An O atom (neighbours Ga at 1.88 Å (which has 4 O), In at 2.01 Å (4 O), Zn at 2.05 Å (4 O)) in low-density non-crystalline InGaZnO4 (mass density 5.53 g/cm³) (defect-free, quenched sample 7, 1 eV broadening, energy scale calibrated to ZnO's measured peak) was studied in r²SCAN with a full core hole (remark: not checked against measurements; a learned potential made the glass), where its O K-edge XAS peak cross-section (1st of 5 peaks) equals 0.37 Mb, its maximum cross-section σ_max of O K-edge absorption peak 2 of 5 equals 0.85 Mb, its σ_peak (O K-edge XAS, peak 3 of 5) equals 0.93 Mb, its O K-edge absorption cross section at the 4th of 5 peaks equals 0.48 Mb and its O K-edge absorption cross section at the 5th of 5 peaks equals 0.38 Mb.
An O atom (neighbours Ga at 1.83 Å (which has 4 O), Zn at 1.99 Å (4 O), Zn at 2.12 Å (4 O), Zn at 2.13 Å (5 O)) in Ga-Zn-O in the amorphous phase (Ga:Zn at. ratio 1:2) (defect-free, quenched sample 2, 1 eV broadening, energy scale calibrated to ZnO's measured peak) was studied in r²SCAN with half a core hole (remark: not checked against measurements; a learned potential made the glass), where its O K-edge XAS peak cross-section (1st of 3 peaks) equals 0.92 Mb, its maximum cross-section σ_max of O K-edge absorption peak 2 of 3 equals 1.22 Mb and its σ_peak (O K-edge XAS, peak 3 of 3) equals 0.55 Mb.